DFT results

compound	symmetry	functional	result
AgAlMg₂S₄	I4̄2m, No. 121	r2SCAN	first-step mass loss due to S release 5.1 %
FeIr₃	P6̄m2, No. 187	r2SCAN	B_0 304 GPa
HI₃(101̄) surface	P1̄, No. 2	r2SCAN+rVV10	surface formation energy 0.14 J/m^2
Ni₅O₆	C2/m, No. 12	r2SCAN	B_0 171 GPa